Simulation summary

compound & space group & system & method & remark & result \\
\hline
SnSi$_{2}$CGe$_{2}$ & Imm2 & (100) facet, 3.6 Å slab & DFT (PBEsol) & - & avg. NN distance r$_{NN}$ 2.135 Å; z$_{max}$ − z$_{min}$ of the slab's atomic positions 4.596 Å; shortest interatomic distance 1.784 Å \\
AgCrTe$_{2}$ (silver chromium telluride) & P-3m1 & (11-20) facet, 4.2 Å slab & DFT (PBEsol) & - & WF 4.8 eV \\
MoGeSi & I4mm & - & DFT (PBEsol) & without LO-TO splitting & highest Γ-point phonon frequency 363 cm-1 \\
Pt$_{5}$CdAs (platinum cadmium arsenide) & P4/mmm & - & DFT (PBEsol) & - & theoretical VBM–CBM gap 0.0 eV \\
intermetallic TiFe & - & thin (110)-oriented layer, thickness ≈ 12 Å, Ru substituted for the outermost Fe & DFT-LDA & - & WF 5.0 eV \\
WP & P-6m2 & - & DFT (PBEsol) & - & a-axis length 3.214 Å; length of lattice vector c 3.192 Å \\
intermetallic NiAg & P-6m2 & - & r2SCAN meta-GGA & - & spin polarisation in the vicinity of the Fermi level -62.07 % \\
TaNb$_{2}$BiO$_{10}$ (tantalum niobium bismuth oxide) & Amm2 & - & DFT (PBE) & - & a-axis length 7.253 Å; cell length b 7.248 Å; length of lattice vector c 9.640 Å \\
Ti4CN3 & Pm-3m & neutral Ti vacancy (next to 6 N), 32-atom cell & DFT (PBEsol) & - & average outward displacement of the defect's nearest neighbors 0.056 Å; largest host-atom relaxation distance 0.056 Å \\
Ta3NbC3 & R3m & Sn substituting for Ta (site 1 of 3), 16.7% Sn & r2SCAN meta-GGA & doubtful: the average over energy may be far from the value at the Fermi level itself, and can even change the other way & mean density of states in a window of roughly ±0.4 eV centred on E$_{F}$ 0.338 states/eV per atom \\
LiAgCl$_{2}$ (lithium silver chloride) & P3m1 & neutral Li vacancy, 36 atoms/cell & DFT (PBE) & - & average outward displacement of the defect's nearest neighbors 0.222 Å; largest host-atom relaxation distance 0.234 Å \\
BaSrBi$_{5}$Sb (barium strontium bismuth antimonide) & P4/mmm & - & MACE-MPA-0 (machine-learned potential) & - & G$_{Hill}$ 12.49 GPa; Young's modulus (Voigt–Reuss–Hill average) 34.13 GPa; C$_{11}$ 53.42 GPa; C$_{12}$ 39.49 GPa; C$_{13}$ 35.94 GPa; C$_{33}$ 54.11 GPa \\